## oxygen vacancy near the a-HfO₂/a-SiO₂ interface, 0.8 Å into the amorphous SiO2 from interface 1, total charge 0, reaction: the O vacancy + H2 → 2 H on its cations
hybrid DFT (HSE06) results
remark: one path at one site in one model; the bonds that change differ from those named; may include a change elsewhere in the stack; not checked against measurements
energy of the reaction-path starting point relative to the neutral site and H₂ at infinite separation: 0.11 eV
transition-state energy, ETS, with the bare neutral site and H₂ in the gas phase as the energy zero: 2.87 eV
final-state energy relative to the isolated neutral site and gas-phase H₂: 0.98 eV

## model 2 of the a-SiO₂/a-InGaZnO₄ interface with a nearby oxygen vacancy, 0.5 Å into the amorphous InGaZnO4 from interface 2, total charge 0, reaction: among the atoms of the O vacancy + H2, a step that breaks In-Si, Zn-O and H-H and forms In-O, In-O, In-O, In-H, Zn-O, Zn-O and Si-H
DFT (r2SCAN) results
remark: one path at one site in one model; not checked against measurements
energy of the reaction-path starting point relative to the neutral site and H₂ at infinite separation: 0.35 eV
final-state energy relative to the isolated neutral site and gas-phase H₂: -0.65 eV

## an O vacancy near the interface of amorphous Al2O3 on amorphous In3GaZn2O8, 1.4 Å into the amorphous Al2O3 from interface 2, total charge 0, reaction: the O vacancy + H2 → 2 H on its cations
hybrid DFT (HSE06) results
remark: one path at one site in one model; the reactants have a lower arrangement; not checked against measurements
energy of the reaction-path starting point relative to the neutral site and H₂ at infinite separation: 0.81 eV

## pristine Al–O bond near the a-Al₂O₃/bixbyite In₂O₃(001) interface, 0.4 Å into the amorphous Al2O3 from interface 1, total charge 0, reaction: Al-O + H2 → Al-H + H-O
RPBE results
remark: one path at one site in one model; the bonds that change differ from those named; not checked against measurements
energy of the reaction-path starting point relative to the neutral site and H₂ at infinite separation: 1.48 eV
transition-state energy, ETS, with the bare neutral site and H₂ in the gas phase as the energy zero: 2.57 eV
final-state energy relative to the isolated neutral site and gas-phase H₂: 2.42 eV

## regular Zn-O bond near the a-HfO₂/a-In₃GaZn₂O₈ interface, 0.9 Å into the amorphous HfO2 from interface 1, total charge 0, reaction: Zn-O + H2 → Zn-H + H-O
DFT (r2SCAN) results
remark: one path at one site in one model; the bonds that change differ from those named; not checked against measurements
energy of the reaction-path starting point relative to the neutral site and H₂ at infinite separation: 0.31 eV
transition-state energy, ETS, with the bare neutral site and H₂ in the gas phase as the energy zero: 1.38 eV
final-state energy relative to the isolated neutral site and gas-phase H₂: 0.52 eV

## regular Si-O bond near the interface of SiO2 on Si0.5Ge0.5(001) strained to Si, 0.6 Å into the Si0.5Ge0.5 from interface 1, total charge 0, reaction: Si-O + H2 → Si-H + H-O
DFT (r2SCAN) results
remark: one path at one site in one model; the reactants have a lower arrangement; not checked against measurements
energy of the reaction-path starting point relative to the neutral site and H₂ at infinite separation: 0.23 eV

## V_O near the nitrided SiO₂/polar-face 4H-SiC interface, 0.4 Å into the amorphous SiO2 from interface 1, the Si face, (0001), of 4H-SiC against nitrided SiO2, total charge 0, reaction: Si-Si + H2 → Si-H + H-Si
hybrid DFT (HSE06) results
remark: one path at one site in one model; may include a change elsewhere in the stack; not checked against measurements
energy of the reaction-path starting point relative to the neutral site and H₂ at infinite separation: 0.07 eV
transition-state energy, ETS, with the bare neutral site and H₂ in the gas phase as the energy zero: 1.97 eV
final-state energy relative to the isolated neutral site and gas-phase H₂: -0.23 eV

## V_O defect in the interface region of SiO₂ on Si(001), 0.0 Å into the Si from interface 1, total charge 0, reaction: Si-Si + H2 → Si-H + H-Si
DFT (r2SCAN) results
remark: one path at one site in one model; the reactants have a lower arrangement; not checked against measurements
energy of the reaction-path starting point relative to the neutral site and H₂ at infinite separation: 0.91 eV

## a regular Ga-O bond near the interface of Al2O3 on Ga-terminated GaAs(001), 0.6 Å into the amorphous Al2O3 from interface 1, the upper cation-terminated (001) face of GaAs against Al2O3, total charge 0, reaction: Ga-O + H2 → Ga-H + H-O
RPBE results
remark: one path at one site in one model; not checked against measurements
energy of the reaction-path starting point relative to the neutral site and H₂ at infinite separation: 0.95 eV
transition-state energy, ETS, with the bare neutral site and H₂ in the gas phase as the energy zero: 1.92 eV
final-state energy relative to the isolated neutral site and gas-phase H₂: 1.59 eV

## regular Si-O bond near the interface of Al2O3 on Si(001), 0.0 Å into the Si from interface 1, the upper (001) face of Si against Al2O3, total charge 0, reaction: Si-O + H2 → Si-H + H-O
DFT (r2SCAN) results
remark: one path at one site in one model; not checked against measurements
energy of the reaction-path starting point relative to the neutral site and H₂ at infinite separation: 0.13 eV
transition-state energy, ETS, with the bare neutral site and H₂ in the gas phase as the energy zero: 2.50 eV
final-state energy relative to the isolated neutral site and gas-phase H₂: 1.98 eV

## a regular Zn-O bond near the interface of amorphous HfO2 on amorphous InGa3Zn2O8, 0.3 Å into the amorphous HfO2 from interface 1, total charge 0, reaction: Zn-O + H2 → Zn-H + H-O
hybrid DFT (HSE06) results
remark: one path at one site in one model; the bonds that change differ from those named; an end point may not be fully relaxed; may include a change elsewhere in the stack; not checked against measurements
energy of the reaction-path starting point relative to the neutral site and H₂ at infinite separation: 0.87 eV
transition-state energy, ETS, with the bare neutral site and H₂ in the gas phase as the energy zero: 0.93 eV

## a regular Hf-O bond near the interface of amorphous HfO2 on amorphous InGaZnO4, 2.3 Å into the amorphous HfO2 from interface 1, total charge 0, reaction: Hf-O + H2 → Hf-H + H-O
DFT (r2SCAN) results
remark: one path at one site in one model; not checked against measurements
energy of the reaction-path starting point relative to the neutral site and H₂ at infinite separation: 1.30 eV
transition-state energy, ETS, with the bare neutral site and H₂ in the gas phase as the energy zero: 1.68 eV
final-state energy relative to the isolated neutral site and gas-phase H₂: 1.32 eV

## a regular B-N bond near the interface of h-BN on monolayer MoS2, 1.8 Å into the h-BN from interface 1, total charge 0, reaction: among the atoms of B-N + H2, a step that breaks H-H and forms B-H and N-H
RPBE results
remark: one path at one site in one model; an end point may not be fully relaxed; may include a change elsewhere in the stack; not checked against measurements
energy of the reaction-path starting point relative to the neutral site and H₂ at infinite separation: 1.37 eV
final-state energy relative to the isolated neutral site and gas-phase H₂: 2.51 eV

## O vacancy near the interface of HfO₂/SiO₂ on the Si(110) substrate, 0.5 Å into the amorphous SiO2 from interface 1, the upper (110) face of Si against SiO2, total charge 0, reaction: Si-Si + H2 → Si-H + H-Si
HISS results
remark: one path at one site in one model; not checked against measurements
energy of the reaction-path starting point relative to the neutral site and H₂ at infinite separation: 0.78 eV
transition-state energy, ETS, with the bare neutral site and H₂ in the gas phase as the energy zero: 2.20 eV
final-state energy relative to the isolated neutral site and gas-phase H₂: 0.02 eV

## regular Hf-O bond near the interface of HfO2 on Si(001), 1.7 Å into the amorphous HfO2 from interface 1, the upper (001) face of Si against HfO2, total charge 0, reaction: among the atoms of Hf-O + H2, a step that breaks Si-O and H-H and forms Si-H, O-Hf and O-H
RPBE results
remark: one path at one site in one model; an end point may not be fully relaxed; the path dips below its start; not checked against measurements
energy of the reaction-path starting point relative to the neutral site and H₂ at infinite separation: 0.69 eV

## regular Si-N bond near the interface of Si2N2O on Si(001), 2.2 Å into the amorphous Si2N2O from interface 1, total charge 0, reaction: Si-N + H2 → Si-H + H-N
DFT (r2SCAN) results
remark: one path at one site in one model; not checked against measurements
energy of the reaction-path starting point relative to the neutral site and H₂ at infinite separation: 0.75 eV
transition-state energy, ETS, with the bare neutral site and H₂ in the gas phase as the energy zero: 1.60 eV
final-state energy relative to the isolated neutral site and gas-phase H₂: -0.08 eV

## oxygen vacancy near the a-La₂O₃/a-SiO₂ interface, 1.8 Å into the amorphous La2O3 from interface 1, total charge 0, reaction: the O vacancy + H2 → 2 H on its cations
r²SCAN+rVV10 results
remark: one path at one site in one model; a lower spin state wasn't relaxed; not checked against measurements
energy of the reaction-path starting point relative to the neutral site and H₂ at infinite separation: -0.11 eV
transition-state energy, ETS, with the bare neutral site and H₂ in the gas phase as the energy zero: 0.08 eV

## an O vacancy near the interface of amorphous Al2O3 on amorphous InGaZnO4, 1.6 Å into the amorphous InGaZnO4 from interface 2, total charge 0, reaction: the O vacancy + H2 → 2 H on its cations
RPBE results
remark: one path at one site in one model; not checked against measurements
energy of the reaction-path starting point relative to the neutral site and H₂ at infinite separation: 1.05 eV
transition-state energy, ETS, with the bare neutral site and H₂ in the gas phase as the energy zero: 2.30 eV
final-state energy relative to the isolated neutral site and gas-phase H₂: 1.38 eV

## regular Ga-O bond near the interface of amorphous SiO2 on β-Ga2O3(010), 1.5 Å into the β-Ga2O3 from interface 1, total charge 0, reaction: Ga-O + H2 → Ga-H + H-O
HISS results
remark: one path at one site in one model; not checked against measurements
energy of the reaction-path starting point relative to the neutral site and H₂ at infinite separation: 0.90 eV
transition-state energy, ETS, with the bare neutral site and H₂ in the gas phase as the energy zero: 2.24 eV
final-state energy relative to the isolated neutral site and gas-phase H₂: 1.57 eV

## O-vacancy defect near the Hf₀.₅Zr₀.₅O₂(100) (orthorhombic)/SiO₂ (amorphous) interface, 0.3 Å into the orthorhombic Hf0.5Zr0.5O2 from interface 1, total charge 0, reaction: the O vacancy + H2 → 2 H on its cations
HISS results
remark: one path at one site in one model; the bonds that change differ from those named; the reactants have a lower arrangement; not checked against measurements
energy of the reaction-path starting point relative to the neutral site and H₂ at infinite separation: 0.50 eV

## oxygen vacancy near the a-Al₂O₃/a-InGa₃Zn₂O₈ interface, 5.1 Å into the amorphous Al2O3 from interface 2, total charge 0, reaction: the O vacancy + H2 → 2 H on its cations
HISS results
remark: one path at one site in one model; the reactants have a lower arrangement; not checked against measurements
energy of the reaction-path starting point relative to the neutral site and H₂ at infinite separation: 0.59 eV

## ordinary near-interface As–As bond in Al₂O₃/In₀.₅Ga₀.₅As(001) (As-terminated substrate), 1.2 Å into the In0.5Ga0.5As from interface 1, the upper As-terminated (001) face of In0.5Ga0.5As against Al2O3, total charge 0, reaction: among the atoms of As-As + H2, a step that breaks As-As and H-H and forms As-H and As-H
r²SCAN+rVV10 results
remark: one path at one site in one model; not checked against measurements
energy of the reaction-path starting point relative to the neutral site and H₂ at infinite separation: 0.10 eV
final-state energy relative to the isolated neutral site and gas-phase H₂: 0.44 eV

## vacant O site near the boundary between HfO₂/SiO₂ and a Si₀.₇₅Ge₀.₂₅(001) layer constrained to the in-plane Si lattice constant, 2.6 Å into the amorphous SiO2 from interface 1, the upper (001) face of Si0.75Ge0.25 against SiO2, total charge 0, reaction: among the atoms of Si-Si + H2, a step that breaks H-H and forms Hf-O, Si-H and Si-H
hybrid DFT (HSE06) results
remark: one path at one site in one model; the reactants have a lower arrangement; not checked against measurements
energy of the reaction-path starting point relative to the neutral site and H₂ at infinite separation: 0.31 eV

## an O vacancy near the interface of amorphous Al2O3 on amorphous InGaZn4O7, 0.2 Å into the amorphous Al2O3 from interface 1, total charge 0, reaction: the O vacancy + H2 → 2 H on its cations
RPBE results
remark: one path at one site in one model; not checked against measurements
energy of the reaction-path starting point relative to the neutral site and H₂ at infinite separation: 1.30 eV
transition-state energy, ETS, with the bare neutral site and H₂ in the gas phase as the energy zero: 2.17 eV
final-state energy relative to the isolated neutral site and gas-phase H₂: 1.05 eV

## oxygen vacancy (V_O) in the vicinity of the β-Ga₂O₃(2̄01)/amorphous Al₂O₃ interface, 0.7 Å into the amorphous Al2O3 from interface 2, total charge 0, reaction: the O vacancy + H2 → 2 H on its cations
HISS results
remark: one path at one site in one model; not checked against measurements
energy of the reaction-path starting point relative to the neutral site and H₂ at infinite separation: 1.67 eV
transition-state energy, ETS, with the bare neutral site and H₂ in the gas phase as the energy zero: 2.00 eV
final-state energy relative to the isolated neutral site and gas-phase H₂: -0.26 eV

## regular Si-Si bond near the SiO₂/Si₀.₇₅Ge₀.₂₅(001) interface with Si₀.₇₅Ge₀.₂₅ strained to Si, 1.6 Å into the Si0.75Ge0.25 from interface 1, total charge 0, reaction: Si-Si + H2 → Si-H + H-Si
HISS results
remark: one path at one site in one model; the reactants have a lower arrangement; not checked against measurements
energy of the reaction-path starting point relative to the neutral site and H₂ at infinite separation: 0.81 eV

## regular Hf-O bond near the a-HfO₂/a-In₂O₃ interface, 2.0 Å into the amorphous HfO2 from interface 1, total charge 0, reaction: Hf-O + H2 → Hf-H + H-O
RPBE results
remark: one path at one site in one model; may include a change elsewhere in the stack; not checked against measurements
energy of the reaction-path starting point relative to the neutral site and H₂ at infinite separation: 1.31 eV
transition-state energy, ETS, with the bare neutral site and H₂ in the gas phase as the energy zero: 2.24 eV
final-state energy relative to the isolated neutral site and gas-phase H₂: 1.72 eV

## regular Si-N bond near the interface of Si3N4 on the polar faces of GaN, 1.1 Å into the amorphous Si3N4 from interface 2, the N face, (000-1), of GaN against Si3N4, total charge 0, reaction: Si-N + H2 → Si-H + H-N
r²SCAN+rVV10 results
remark: one path at one site in one model; the bonds that change differ from those named; not checked against measurements
energy of the reaction-path starting point relative to the neutral site and H₂ at infinite separation: 0.01 eV
transition-state energy, ETS, with the bare neutral site and H₂ in the gas phase as the energy zero: 2.42 eV
final-state energy relative to the isolated neutral site and gas-phase H₂: 0.20 eV

## regular Si-O bond near the a-ZrO₂/a-SiO₂ interface, 1.4 Å into the amorphous SiO2 from interface 1, total charge 0, reaction: Si-O + H2 → Si-H + H-O
HISS results
remark: one path at one site in one model; not checked against measurements
energy of the reaction-path starting point relative to the neutral site and H₂ at infinite separation: 0.06 eV
transition-state energy, ETS, with the bare neutral site and H₂ in the gas phase as the energy zero: 4.23 eV

## oxygen vacancy near the a-HfO₂/a-InGaZn₄O₇ interface, 2.9 Å into the amorphous InGaZn4O7 from interface 2, total charge 0, reaction: the O vacancy + H2 → 2 H on its cations
RPBE results
remark: one path at one site in one model; the reactants have a lower arrangement; not checked against measurements
energy of the reaction-path starting point relative to the neutral site and H₂ at infinite separation: 1.22 eV

## O vacancy near the interface of Hf₀.₅Zr₀.₅O₂/SiO₂ on the Si(001) substrate, 0.1 Å into the amorphous SiO2 from interface 2, the first interface of SiO2 with Hf0.5Zr0.5O2, total charge 0, reaction: the O vacancy + H2 → 2 H on its cations
hybrid DFT (HSE06) results
remark: one path at one site in one model; not checked against measurements
energy of the reaction-path starting point relative to the neutral site and H₂ at infinite separation: 0.69 eV
transition-state energy, ETS, with the bare neutral site and H₂ in the gas phase as the energy zero: 1.10 eV
final-state energy relative to the isolated neutral site and gas-phase H₂: -1.47 eV

## S vacancy near the interface of a-HfO₂ on ML WS₂, 1.5 Å into the monolayer WS2 from interface 1, total charge 0, reaction: the S vacancy + H2 → 2 H on its cations
HISS results
remark: one path at one site in one model; not checked against measurements
energy of the reaction-path starting point relative to the neutral site and H₂ at infinite separation: 0.31 eV
final-state energy relative to the isolated neutral site and gas-phase H₂: -0.40 eV